Task: estimate the HSE06 result for rhombohedral BiGe2SbSe5 (space group R3m).
Answer: theoretical smallest direct gap 0.335 eV